Calculated properties

Al2 Sn1 Zr5 [Fmmm, #69], Ti_Zr defect (14-fold site), 1 out of 20 by DFT-PBEsol → electronic density of states near the Fermi level (within about 0.4 eV) 1.180 states/eV per atom
Ag3 Al11 Au9 Cd1 Sr6 [P2, #3] by DFT-HSE06 → electronic density of states near the Fermi level (within about 0.4 eV) 0.399 states/eV per atom
Hf1 Mo1 Pt4 Si6 [Pm, #6], Ga_Si defect (next to 2 Hf, 2 Mo and 2 Pt), 1 out of 12 by HSE12s → electronic density of states near the Fermi level (within about 0.4 eV) 0.251 states/eV per atom
Br1 Nb24 Te7 [Cmmm, #65], two widely spaced dopants by DFT-PBEsol → electronic density of states near the Fermi level (within about 0.4 eV) 0.556 states/eV per atom
In1 Pt1 Sr1 [P213, #198] by HISS → electronic density of states near the Fermi level (within about 0.4 eV) 0.398 states/eV per atom
B2 RhIn, Zr_In defect, Zr doping level: 12.5% by DFT-PBEsol → electronic density of states near the Fermi level (within about 0.4 eV) 0.508 states/eV per atom
Mo4 Y1 Zr1 [F-43m, #216], Nb_Zr defect, 1 out of 4 by N12 → electronic density of states near the Fermi level (within about 0.4 eV) 0.838 states/eV per atom
Nb1 Pt12 Zn3 [P4/mmm, #123], Ga_Pt defect (site 2 of 5), 1 out of 24 by AM05 → electronic density of states near the Fermi level (within about 0.4 eV) 0.613 states/eV per atom
Al8 Co3 Cu2 [Cmmm, #65], Fe_Co defect (8-fold site), 1 out of 6 by DFT-PBEsol → electronic density of states near the Fermi level (within about 0.4 eV) 0.437 states/eV per atom
Ru5Rh7 [P2/m], neutral He interstitial, 24-atom cell by DFT-r2SCAN → electronic density of states near the Fermi level (within about 0.4 eV) 0.993 states/eV per atom
LaThPt4Si4 [C2/m] by MS-PBEl → electronic density of states near the Fermi level (within about 0.4 eV) 0.549 states/eV per atom
ScTe3, neutral Te vacancy (6-fold site) in a sheet, 32-atom cell by DFT-PBEsol → electronic density of states near the Fermi level (within about 0.4 eV) 0.291 states/eV per atom
Si2 Ti1 [P3212, #153] by DFT (LDA) → electronic density of states near the Fermi level (within about 0.4 eV) 0.420 states/eV per atom
Cu1 In1 Ni4 [F-43m, #216], Zn_Ni defect, 1 out of 16 by DFT-PBEsol (remark: not the ground state; doubtful) → electronic density of states near the Fermi level (within about 0.4 eV) 0.987 states/eV per atom
Ge2 La1 Pd1 Zn1 [I-4m2, #119], neutral La_Pd defect, 25-atom simulation cell by DFT-r2SCAN (remark: doubtful: the average over energy may be far from the value at the Fermi level itself, and can even change the other way) → electronic density of states near the Fermi level (within about 0.4 eV) 0.319 states/eV per atom
ordered Ta0.6Nb0.4N [P-6m2, #187] by DFT-HSE06 → electronic density of states near the Fermi level (within about 0.4 eV) 0.031 states/eV per atom
Ti2TaRu6Al3 [P-3m1], neutral Ru vacancy (next to 4 Al and 4 Ti), 36-atom cell by DFT-HSE06 → electronic density of states near the Fermi level (within about 0.4 eV) 0.356 states/eV per atom
CsRb3K2Bi2 [P3m1], neutral Cs-on-K antisite (next to 3 Bi, 3 Cs and 3 Rb), 32-atom cell by DFT-PBEsol → electronic density of states near the Fermi level (within about 0.4 eV) 0.641 states/eV per atom
Al4 As1 Ga4 N7 [Cm, #8], Hg_Al defect (site 3 of 4), Hg doping level: 12.5% by DFT (LDA) → electronic density of states near the Fermi level (within about 0.4 eV) 0.028 states/eV per atom
Co1 Sn2 [I4/mcm, #140], As_Co defect, 1 out of 8 by DFT-r2SCAN → electronic density of states near the Fermi level (within about 0.4 eV) 0.537 states/eV per atom
Ca1 N1 Rh1 [P42/mmc, #131], Al_Rh defect, 1 out of 8 by DFT-r2SCAN → electronic density of states near the Fermi level (within about 0.4 eV) 0.412 states/eV per atom
Ga1 Pd3 Pt12 [P4/mmm, #123], neutral V_Pt defect (site 2 of 5), 32-atom simulation cell by DFT-PBEsol → electronic density of states near the Fermi level (within about 0.4 eV) 1.241 states/eV per atom
Al1 Ca2 Ge4 Pt3 [P-4m2, #115], neutral Pt_Ge defect (site 3 of 3), 30-atom simulation cell by DFT-HSE06 → electronic density of states near the Fermi level (within about 0.4 eV) 0.354 states/eV per atom
AgCu2O4 [C2/c], F substituting for O, 1 in 16 by HISS → electronic density of states near the Fermi level (within about 0.4 eV) 0.174 states/eV per atom
C1 Mo2 [P-31m, #162] by r2SCAN+rVV10 → electronic density of states near the Fermi level (within about 0.4 eV) 0.614 states/eV per atom
Hf2 Pt9 Ti1 [P4/mmm, #123], neutral V_Pt defect (site 3 of 4), 24-atom simulation cell by DFT-HSE06 → electronic density of states near the Fermi level (within about 0.4 eV) 0.256 states/eV per atom
hexagonal Ti5Si3, Fe_Ti defect (15-fold site), 1 out of 20 by DFT-r2SCAN → electronic density of states near the Fermi level (within about 0.4 eV) 0.642 states/eV per atom, spin polarization near EF -2.22 %, total spin moment ms of the cell 3.599 Bohr magnetons, maximum atom-resolved spin moment 2.980 Bohr magnetons
ordered MoP0.75As1.25 [Cm, #8], neutral V_As defect (site 5 of 5), 36-atom simulation cell by DFT-PBEsol → electronic density of states near the Fermi level (within about 0.4 eV) 0.414 states/eV per atom
Ni1 Ru1 Si1 [P3m1, #156], Zn_Ni defect (next to 3 Ni, 6 Ru and 5 Si), 1 out of 12 by DFT-HSE06 → electronic density of states near the Fermi level (within about 0.4 eV) 0.382 states/eV per atom
ordered ScAs0.5Sb0.5 [R-3m, #166] by DFT (LDA) → electronic density of states near the Fermi level (within about 0.4 eV) 0.222 states/eV per atom
C1 In1 Y2 Zr1 [P4/mmm, #123], Ag_In defect, 1 out of 6 by MVS → electronic density of states near the Fermi level (within about 0.4 eV) 0.461 states/eV per atom
AuSb [Pnma], In substituting for Sb, 1 in 16 by DFT (LDA) → electronic density of states near the Fermi level (within about 0.4 eV) 0.376 states/eV per atom